formula & space group & case & method & remark & result \\
\hline
Pd8Au2Te & C2/m & - & r²SCAN & - & volume per atom 16 Å³/atom \\
MoO2Cl2 & - & N atom occupying an O lattice site (site 2 of 2) in a sheet, doped with 12.5% nitrogen & PBEsol & - & EA 7.4 eV \\
L21 TiCo2Al & - & W atom occupying a Ti lattice site, doped with 12.5% tungsten & PBEsol & - & a-axis lattice constant 5.775 Å; average nearest-neighbor distance at the 8-coordinate dopant site 2.481 Å; lattice volume change on a per-atom basis 0.672 % \\
Ba2TaAs3 & - & (100) film, about 13 Å thick (on the ordered crystal's own axes) & optPBE-vdW & - & electron work function 2.6 eV \\
MgZn6Se5Te2 & R3m & - & HSE06 & - & theoretical maximum gap around the Fermi energy 1.216 eV; theoretical energy of the lowest unoccupied state relative to the highest occupied state 1.216 eV \\
HfSnS3Se & Imm2 & - & HSE06 & - & a-axis lattice constant 7.344 Å; lattice constant b 7.491 Å; lattice parameter c 10.69 Å; density ρ 5.334 g/cm^3; average nearest-neighbour interatomic distance 2.571 Å; closest atom–atom distance 2.545 Å \\
(001) Au2Cu surface & I4/mmm & thickness t = 22.9 Å & r2SCAN+rVV10 & doubtful & mean density of states in a window of roughly ±0.2 eV centred on EF 0.245 states/eV per atom \\
Mg5S4Se & I4/mmm & Au substituting for Mg (next to 2 S and 4 Se), 1 in 25 & HSE06 & - & theoretical maximum gap around the Fermi energy 1.452 eV; theoretical energy of the lowest unoccupied state relative to the highest occupied state 0.000 eV \\